Computed values

crystal, space group, functional, average distance between P and its 4 nearest neighbours [angstrom]
monoclinic In3AlN2P2, "Cm, No. 8", PBEsol, 2.434